First-principles data

Task: estimate the MACE-MPA-0 (machine-learned potential) result for CdSi2 (R-3m, #166).
Answer: lowest zone-center optical phonon frequency (negative if imaginary) 73.17 cm-1

Task: estimate the HSE06@PBE result for caesium silver indium chloride double perovskite (Fm-3m, #225).
Answer: theoretical minimum vertical band gap 2.264 eV

Q: What does LAK give for Lu2HgS4 (Fd-3m) (remark: doubtful: it includes the strain energy of another functional's geometry)?
A: The E_f is -1.74 eV/atom.

Task: estimate the MACE-MPA-0 (machine-learned potential) result for HgAl5 (P2/m, #10).
Answer: volume per atom 17.8 A^3/atom